First-principles data

1. diffusion of the pair of substitutional Mg and a vacancy on Ni sites along the (110) twin boundary in MnP-type NiSi: DFT (r2SCAN) (remark: not checked against measurements; the defect's lowest form includes an antisite, and might come apart) E_seg relative to the same defect in bulk NiSi (negative = bound) -1.62 eV